{"compound": "TiRuAl intermetallic", "space_group": "Cmcm, orthorhombic", "method": "DFT-PBEsol", "formation energy [eV per atom]": -0.53}
{"compound": "magnesium yttrium aluminum germanide (MgYAlGe2)", "space_group": "P3m1, trigonal", "method": "DFT-PBEsol", "remark": "without LO-TO splitting", "highest zone-center phonon [cm⁻¹]": 299}
{"compound": "Ag2Rh3Zn intermetallic", "space_group": "P4/mmm, tetragonal", "system": "using the Ag2Cu3Zn cell parameters", "method": "DFT-PBEsol", "density of states within about 0.2 eV of the Fermi level [states/eV per atom]": 1.393, "spin polarisation near the Fermi level [%]": -6.91, "largest spin moment on one atom [μB]": 0.302}
{"compound": "Mo3S5Te", "space_group": "P31m, trigonal", "system": "using the Hf3S5Te cell parameters", "method": "rVV10", "remark": "doubtful: a control may not isolate what it is meant to, or may not be quite as described", "lowest optical phonon at the zone centre (negative if imaginary) [cm⁻¹]": -195.9}
{"compound": "Na6Al2As3P", "space_group": "Cm", "method": "DFT (LDA)", "formation energy [eV per atom]": -0.55}
{"compound": "Li2HgCl3I", "space_group": "P1, triclinic", "method": "r2SCAN+D3(BJ)", "remark": "doubtful: it includes the strain energy of another functional's geometry", "formation energy [eV per atom]": -1.44}
{"compound": "CaRhNiSn2 intermetallic", "space_group": "I-4m2, tetragonal", "method": "SOGGA", "volume [Å³ per atom]": 20.3}
{"compound": "V6WSn intermetallic", "space_group": "Pm-3, cubic", "method": "hybrid DFT (HSE06)", "volume [Å³ per atom]": 14.3}